DFT results

Crystal  System  Theory  Remark  0 K thermochemical limit for the reaction [eV]
the gas-phase dissociative ionization e⁻ + MoCl2(NCMe) → MoCl(NCMe)⁺ + Cl + 2 e⁻  NCMe: acetonitrile  PBE0-D3(BJ)//ωB97X-D3(BJ)  not checked against measurements  11.03
the gas-phase dissociative ionization e⁻ + HfFCl → HfCl + F⁺ + 2 e⁻  -  ωB97M-V//ωB97X-D3(BJ)  not checked against measurements  24.24
WOCl3 + Cl⁻ channel of DEA to gaseous WOCl4  -  ωB97M-V//ωB97X-D3(BJ)  not checked against measurements  -0.83
reaction PbH2(g) + e⁻ → PbH⁻(g) + H(g)  -  CCSD(T)//ωB97X-D3(BJ)  not checked against measurements  1.28
gas-phase dissociative ionization e⁻ + Te(SiMe3)Cl → Te(SiMe3)⁺ + Cl + 2 e⁻  -  r2SCAN-D4//ωB97X-D3(BJ)  not checked against measurements  10.48
Cl⁺ fragment ion production via e⁻ + BCl3(PH3) → BCl2(PH3) + Cl⁺ + 2e⁻ in the gas phase  -  B2GP-PLYP-D3(BJ)//ωB97X-D3(BJ)  not checked against measurements  17.30
reaction As(O)H2(g) + e⁻ → AsH2⁻(g) + O(g)  -  CCSD(T)//ωB97X-D3(BJ)  not checked against measurements  2.06
ZrH + O⁻ channel of DEA to gaseous Zr(O)H  -  B2GP-PLYP-D3(BJ)//ωB97X-D3(BJ)  not checked against measurements; a ground state's spin is unsure  6.78
gas-phase dissociative electron attachment e⁻ + As(vinyl)2 → As(vinyl) + C2H3⁻  -  B2GP-PLYP-D3(BJ)//ωB97X-D3(BJ)  not checked against measurements  2.45
gas-phase dissociative electron attachment e⁻ + SiH2(NMe3) → SiH(NMe3) + H⁻  -  PBE0-D3(BJ)//ωB97X-D3(BJ)  not checked against measurements  2.57
reaction CHFBrI(g) + e⁻ → CFBrI⁻(g) + H(g)  -  PBE0-D3(BJ)//ωB97X-D3(BJ)  not checked against measurements  1.60
dissociative ionization of gas-phase CF3CF2CHF2 by electron impact to give CF3CF2CHF⁺ + F + 2e⁻  parent molecule: 1,1,1,2,2,3,3-heptafluoropropane  ωB97M-V//ωB97X-D3(BJ)  -  14.46